First-principles data

Ca5MnO6 (space group C2/m) | r2SCAN meta-GGA | maximum local magnetic moment 4.30 μB | magnetisation μ_0M 0.00 T | energy of the lowest non-ferromagnetic order relative to the ferromagnetic state -5 meV per magnetic atom